Computed values

At the r²SCAN level, Ti adatom on hcp Ru(11-20), one per simulation cell (surface cell area 80 Å²) (remark: not checked against measurements) shows a share of surface-reflected electrons that conserve k∥ of 0.66 and an electron band-switching probability on reflection of 0.49.

According to r²SCAN, O adatom on fcc Ir(110), one per surface cell (surface cell area 125 Å²) (remark: not checked against measurements) has a share of surface-reflected electrons that conserve k∥ of 0.79 and an electron band-switching probability on reflection of 0.31.

According to r²SCAN, single N atom adsorbed on the bcc Mo(100) surface in each periodic cell (surface cell area 159 Å²) (remark: not checked against measurements; the bare face reconstructs in this cell) has a share of surface-reflected electrons that conserve k∥ of 0.66 and an electron band-switching probability on reflection of 0.42.